- Li2BaMg2Ge2 (space group R-3m): r2SCAN number of electrons in occupied 5p states per Ba atom 6.0, centre of gravity of the occupied Ba 5p states with respect to the Fermi energy -14.06 eV, number of electrons in occupied 4s states per Ge atom 1.7, centre of gravity of the occupied Ge 4s states with respect to the Fermi energy -8.14 eV, number of electrons in occupied 4p states per Ge atom 4.4, centre of gravity of the occupied Ge 4p states with respect to the Fermi energy -1.83 eV
- HoSeF (space group Pnma): r2SCAN number of electrons in occupied 5d states per Ho atom 1.4, band center ε_5d − E_VBM of occupied Ho states -3.60 eV, number of electrons in occupied 4p states per Se atom 4.7, band center ε_4p − E_VBM of occupied Se states -1.80 eV, number of electrons in occupied 2p states per F atom 5.6, band center ε_2p − E_VBM of occupied F states -5.86 eV
- CuRuTaO6 (space group Pc): r2SCAN+U number of electrons in occupied 2p states per O atom 4.9, band center ε_2p − E_VBM of occupied O states -3.32 eV
- HgI2Cl (space group P1): r2SCAN+rVV10 number of electrons in occupied 5d states per Hg atom 9.9, band center ε_5d − E_VBM of occupied Hg states -6.23 eV, number of electrons in occupied 5p states per I atom 5.2, band center ε_5p − E_VBM of occupied I states -1.67 eV, number of electrons in occupied 3p states per Cl atom 5.5, band center ε_3p − E_VBM of occupied Cl states -2.25 eV
- Ca2Ni4SnSb3 (space group P-4m2): r2SCAN number of electrons in occupied 3d states per Ni atom 9.0, centre of gravity of the occupied Ni 3d states with respect to the Fermi energy -1.87 eV, number of electrons in occupied 5s states per Sn atom 1.5, centre of gravity of the occupied Sn 5s states with respect to the Fermi energy -7.73 eV, number of electrons in occupied 5p states per Sn atom 3.1, centre of gravity of the occupied Sn 5p states with respect to the Fermi energy -3.48 eV
- Ni2ZnGa (space group P4/mmm): r2SCAN number of electrons in occupied 4p states per Ga atom 2.8, centre of gravity of the occupied Ga 4p states with respect to the Fermi energy -4.49 eV
- Co3Ge7 (space group Im-3m): r2SCAN number of electrons in occupied 3d states per Co atom 8.0, centre of gravity of the occupied Co 3d states with respect to the Fermi energy -2.39 eV, number of electrons in occupied 4s states per Ge atom 1.5, centre of gravity of the occupied Ge 4s states with respect to the Fermi energy -8.80 eV, number of electrons in occupied 4p states per Ge atom 2.6, centre of gravity of the occupied Ge 4p states with respect to the Fermi energy -4.48 eV
- Na2LiRhH4 (space group Cmcm): r2SCAN number of electrons in occupied 4d states per Rh atom 8.7, band center ε_4d − E_VBM of occupied Rh states -1.39 eV, number of electrons in occupied 1s states per H atom 1.3, band center ε_1s − E_VBM of occupied H states -3.69 eV